amorphous InGaZnO4 of low density (5.53 g/cm³), Zn atom (bonded to 4 O; 3.43 Å from the defect) at an O vacancy holding one H (charge +1; as H on metal; the missing O was bonded to 1 Ga and 3 Zn; nearest metals Ga at 1.9 Å, Zn at 2.1 Å, Zn at 2.7 Å, Zn at 3.3 Å and Zn at 3.4 Å) by DFT-r2SCAN (remark: such values missed their lab check; a learned potential made the glass; the sign means little, as η is near 1) => ⁶⁷Zn quadrupolar coupling constant C_Q -25.1 MHz, EFG tensor asymmetry 0.99
MoSi2 (I4/mmm), Na migration by the vacancy mechanism, on Si's site, paired with a vacancy of Si by DFT-r2SCAN (remark: this method missed its lab check; may not be converged with the cell's size) => Q at fixed vacancy concentration 1.06 eV
ZrCp2Me2 adsorbed on hydroxylated α-Al2O3(0001), with 15.3 bridging OH per nm², coverage 0.73 per nm², intact by rev-vdW-DF2//r2SCAN+rVV10 (remark: not checked against measurements) => adsorption energy (negative if bound) -0.75 eV
amorphous SiO2 surface bearing 4.1 OH groups per nm², reaction WCl5 → WCl4* + Cl*, in-plane cell area 1.45 nm², pressure of the gas 10 Pa by transition-state theory on HSE06-D3(BJ)//r2SCAN+rVV10 (remark: r2SCAN+rVV10 missed its lab check on sticking probabilities; one patch of a glass that a learned potential made; the slab has a lower form; with estimated vibrations) => log10 k_fwd (k_fwd in s⁻¹, adsorbed reactant) at 250 °C -15.5
bimolecular gas-phase abstraction step H + B(CH3)3 → B(CH2)(CH3)2 + H2 by CCSD(T)//ωB97X-D3(BJ) => enthalpy of reaction at 298 K -34.5 kJ mol⁻¹
adsorbate-free Ru (0001) facet, surface Ru atom (bonded to H and 9 Ru; level with the adsorbate-free surface's top heavy atom; one of 4 alike) beside reacted H2 (split into 2 × H (on Ru)), adsorption density 0.99 nm⁻² by PBEsol ΔSCF on r2SCAN+rVV10 geometries (remark: other products may be lower) => Ru 3d5/2 BE (vs. E_F, one-point calibration to experiment) 279.69 eV, Ru 3d5/2 binding energy shift relative to the substrate peak -0.30 eV
Pb2ZrTiO6 (R3m), interstitial Ru by r2SCAN with HSE06 band edges (remark: a lower state may be missing; less sure for a partly filled d or f shell; an unsure finite-size correction; the host's gap is unsure) => (5+/4+) transition level above the valence band 1.06 eV, (5+/4+) transition level below the conduction band 2.82 eV
adsorbed CH3CH(CH3)NCHCHNC(CH2)CH3 on Al/Co-terminated CoAl(110) by r2SCAN+rVV10//rev-vdW-DF2 (remark: the same calculation in rev-vdW-DF2 missed its lab check; the slab's lower magnetic state isn't used) => adsorption energy E_ads (negative = bound) -4.45 eV, formation energy w.r.t. CH4(g) + NH3(g) + H2(g) 6.43 eV
isolated neutral Na–Hg diatomic system, most stable electronic state found, E = 0 for the dissociated atoms by scalar-relativistic LDA (remark: not checked against measurements) => pair interaction energy at an interatomic distance of 0.6 Å 739.3 eV, pair interaction energy at an interatomic distance of 0.7 Å 436.1 eV, pair interaction energy at an interatomic distance of 0.8 Å 269.7 eV, pair interaction energy at an interatomic distance of 0.9 Å 172.3 eV, pair interaction energy at an interatomic distance of 1 Å 112.3 eV, pair interaction energy at an interatomic distance of 1.1 Å 73.63 eV
CH3CH_ads on iridium (111) by rev-vdW-DF2 => shortest C–Ir bond length between adsorbate and surface 2.09 Å, r_max(C–H), adsorbate-internal bonds 1.12 Å, carbon–carbon bond length in the adsorbate 1.51 Å
amorphous In-Ga oxide (In:Ga = 1:1), O atom (bonded to 2 In and 1 Ga; 2.86 Å from the defect) at interstitial H (charge -1; as H on metal; nearest metals In at 1.7 Å, In at 2.0 Å, Ga at 3.2 Å, Ga at 3.5 Å and In at 3.5 Å) by DFT-r2SCAN (remark: such values missed their lab check; a learned potential made the glass; usually not the lowest form at this charge; includes a lasting rearrangement of the glass) => ¹⁷O quadrupole coupling constant (C_Q) 4.85 MHz, EFG tensor asymmetry 0.58
Si dangling bond backed by two C and one N near the nitrided SiO2/4H-SiC(11-20) interface, 0.6 Å into the 4H-SiC from interface 2, total charge 0, reaction: Si-H + H′2 → Si-H′ + HH′ by r2SCAN+rVV10 (remark: one path at one site in one model; the same calculation in HSE06 missed its lab check) => E_TS − E_IS 2.04 eV, backward barrier 2.61 eV, reaction energy ΔE_r (E_FS − E_IS) -0.57 eV
Si-substituted anatase TiO2 (4 Si on Ti sites per 8 formula units), space group P2221, single quasi-random configuration, relaxed stress-free cell, referred to ideal anatase axes with a ≤ b by DFT-PBEsol (remark: not checked against measurements) => lattice parameter along the a axis 3.631 Å, lattice constant b 3.631 Å, lattice parameter c 9.102 Å, volume per f.u. 30.00 Å³, maximum lattice angle deviation from 90° 0.1 degrees
Si(001)-(2×1):H at an in-plane strain of −3.0%, reaction Ge2H6(g) + H* → GeH3* + GeH4(g) (exchange with a surface group; the two bonds swap partners) at a surface Si atom, in-plane supercell area 2.22 nm² by r2SCAN+rVV10 => r(Ge-Si), bond formed, in the product geometry 2.38 Å
Si–O bond cleavage in SiF3-OSi(CH3)3 (silylated oxide or low-k film cluster model) by HF2⁻ in aqueous solution, explicit solvation by 3 further H2O, 1 mol dm⁻³ etchant, by an associative mechanism by r2SCAN-D4/SMD//B3LYP-D4 (remark: this method missed its lab check; rough, as its top isn't a saddle) => Gibbs free energy barrier at 25 °C (largest rise from the reactants or any preceding minimum) 27.8 kJ mol⁻¹, log₁₀(k_TST/s⁻¹) per bond (25 °C, [etchant] = 1 M) 7.9
heavily fluorine-doped β-Ga2O3 (C2/m) with dopants occupying 5.56% of the oxygen sites (3.2×10²¹ atoms/cm³), neutral dopant in a periodic supercell, site coordinated by 3 Ga (1 tetrahedral), undoped r2SCAN lattice parameters, C_s site symmetry, without SOC by TASK on r2SCAN geometries (remark: not checked against measurements; another form is close in energy, and other methods may prefer it) => Fermi energy E_F above the conduction-band minimum (CBM) 1.761 eV
O at the asymmetric 52.2° grain boundary (3 -4 0)/(2 -11 10) (Σ75) in bcc W, lowest arrangement found, 2.66 solute atoms per nm² by DFT-PBEsol (remark: not checked against measurements; the solute changed the boundary's structure; a lower structure may exist) => segregation energy from its most stable site in bulk W, mean per solute atom (negative if bound) -3.30 eV
otherwise H-passivated 4H-SiC(0001) surface with bilayer-high steps, reaction N2(g) → N2* (addition to dangling bonds; one N atom bonds to each site) at an atom of a step's edge and a top atom bonded to it (bare C and bare Si), in-plane supercell area 2.62 nm² by rev-vdW-DF2//r2SCAN+rVV10 (remark: not checked against measurements) => adsorption energy before reaction (negative if bound) -0.19 eV, energy of the product relative to the separated reactants 0.76 eV
β-Si3N4(0001) functionalized with 6.0 NH2 and 6.0 NH per square nanometer, reaction N-H* + SiH2I2 → N-SiHI2* + H2 (first ligand exchange), A_cell = 1.50 nm² by RPBE//r2SCAN+rVV10 (remark: not checked against measurements) => reactant adsorption energy (negative if bound) 0.28 eV, final-state energy with the by-product desorbed, referenced to the isolated reactants -0.26 eV, energy change on going from infinitely separated reactants to surface-bound products, before any desorb -0.23 eV, desorption energy E_des of the gaseous product -0.03 eV
FCC Au grain boundary (Σ9, asymmetric tilt, axis [1-10], planes (771)/(-5-57)) by DFT-PBEsol (remark: the same calculation in r2SCAN missed its lab check; a lower structure may exist; may depend on the cell's size) => grain-boundary energy, γ_GB 0.461 J m⁻²
zinc-blende-type Ga0.75Sc0.25N alloyed with La at a cation fraction of 8.33%, fully relaxed, single Ga32Sc12La4N48 SQS by DFT-PBEsol (remark: not checked against measurements) => ΔE vs. wurtzite (B4) 56.2 meV per formula unit
(21-33) twin boundary in hcp Os by RPBE (remark: not checked against measurements) => work of separation 4.83 J m⁻²
fully oxygen-covered TiN(111), with the O adatoms extending the N sublattice and a third of them carrying H, C atom (in C5H14AlO; bonded to 3 H and Al; one of 2 alike) of reacted AlMe2(OiPr) (turned into C5H14AlO (with H from the slab, on O)), adsorption density 1.08 nm⁻² by r2SCAN on r2SCAN+rVV10 geometries (remark: an idealized termination; other products may be lower; the hole is probably overscreened in this small cell) => C Bader charge (core-hole state, incl. hole charge) -1.38 e, Bader electrons gained by the adsorbate upon core-hole creation (overestimates the charge transfer) 0.34
titanium diboride (P6/mmm, No. 191), silver interstitial defect (Ag_i) by DFT-r2SCAN (remark: not checked against measurements; may not be converged with the cell's size; it pushes an atom of B off its site) => dissolution energy of Ag, referenced to bulk Ag 12.04 eV
amorphous indium gallium zinc oxide with an atomic ratio of In:Ga:Zn = 1:2:1, In atom (bonded to 5 O; 3.61 Å from the defect) at an O vacancy (charge +2; the missing O was bonded to 2 Ga and 1 Zn; nearest metals Zn at 2.2 Å, Ga at 2.3 Å, Ga at 2.6 Å, Zn at 3.3 Å and Zn at 3.5 Å) by HSE06 on r2SCAN geometries (remark: such values missed their lab check, which had only other elements; a learned potential made the glass) => C_Q (e²qQ/h) of ¹¹⁵In 326 MHz
a-In-Ga-O (cation ratio In:Ga = 3:1), O atom (bonded to 2 In and 1 Ga; 1.62 Å from the defect) at interstitial H (charge -1; as a hydroxyl; nearest metals In at 2.4 Å, In at 2.5 Å, In at 2.6 Å, Ga at 2.9 Å and In at 2.9 Å) by LAK on r2SCAN geometries (remark: such values missed their lab check; a learned potential made the glass; it may ionize in a larger cell; metals trap two of the electrons, and in HSE06 such forms are almost never as stable as charge +1) => ¹⁷O quadrupole coupling constant (C_Q) 3.62 MHz
amorphous In-Ga-Zn oxide (In:Ga:Zn = 5:1:6), O atom (neighbours Ga at 1.82 Å (which has 3 O), Zn at 1.94 Å (4 O), Zn at 1.96 Å (4 O); 3.13 Å from the defect) at an O vacancy holding one H (charge 0; as H on metal; the missing O was bonded to 3 In and 1 Ga; nearest metals In at 2.2 Å, Ga at 2.5 Å, In at 2.7 Å, In at 2.9 Å and Zn at 3.4 Å) by LAK on r2SCAN geometries (remark: a learned potential made the glass; it may ionize in a larger cell; this form is never the stable one in HSE06) => l = 0 component of the spin population in the atom's PAW augmentation sphere 0.008 electrons, p-orbital spin population in the atom's PAW sphere 0.069 electrons
dissociative electron attachment to gas-phase Sb(OH)2 producing Sb(OH)⁻ and OH by CCSD(T)//ωB97X-D3(BJ) (remark: not checked against measurements) => 0 K thermochemical threshold energy 2.33 eV
amorphous indium gallium zinc oxide with an atomic ratio of In:Ga:Zn = 1:4:1, In atom (with a share of the trapped electrons; neighbours O at 2.11, 2.22, 2.22, 2.37 and 2.39 Å; nearest metal Ga at 2.77 Å; 1.86 Å from the defect) at an O vacancy holding one H (charge -1; as H on metal; the missing O was bonded to 1 In and 2 Ga; nearest metals Ga at 1.4 Å, In at 1.9 Å, Ga at 2.1 Å, In at 3.4 Å and Ga at 3.5 Å) by LAK on r2SCAN geometries (remark: such values missed their lab check, which had only other elements; a learned potential made the glass; metals trap two of the electrons, and in HSE06 such forms are almost never as stable as charge +1) => C_Q (e²qQ/h) of ¹¹⁵In -275 MHz, EFG tensor asymmetry 0.70
amorphous Ga2O3, O atom (bonded to 3 Ga; 2.70 Å from the defect) at an O vacancy holding one H (charge -1; as H on metal; the missing O was bonded to 3 Ga; nearest metals Ga at 1.3 Å, Ga at 1.6 Å, Ga at 2.6 Å, Ga at 3.5 Å and Ga at 3.5 Å) by DFT-r2SCAN (remark: not checked against measurements; a learned potential made the glass; metals trap two of the electrons, and in HSE06 such forms are almost never as stable as charge +1; without the cell's charged background, about 0.2 eV higher per unit of positive charge; with the core hole its sign may differ) => O 1s binding energy shift in the initial-state approximation, relative to the O mean in the pristine film 0.10 eV, O 1s binding energy shift without final-state effects, relative to the same atom in the absence of the defect -0.02 eV
Ni5Al3 (Cmmm), r2SCAN structure, axes c < a < b by DFT-r2SCAN => Sharvin conductance per unit area through the (111) plane 0.619 ×10¹⁵ S/m²
La3HfSb5 (P63/mcm), r2SCAN structure by PBEsol + Boltzmann transport with a constant relaxation time (remark: the same calculation in r2SCAN missed its lab check on Hall coefficients for a constant mean free path; without dispersion, so weakly bound layers or chains may lie too far apart; may not be converged; so anisotropic that a polycrystal's value can lie far from the mean) => ordinary Hall effect (OHE) coefficient in a weak a-axis magnetic field at 295 K (negative for electrons) 10.3 ×10⁻¹⁰ m³/C, initial slope dρ_H/dB of the ordinary Hall resistivity at 295 K for B ∥ c (negative if electron-like) -8.85 ×10⁻¹⁰ m³/C, direction-averaged ordinary low-field Hall coefficient R_H at 295 K (negative for electrons) 3.88 ×10⁻¹⁰ m³/C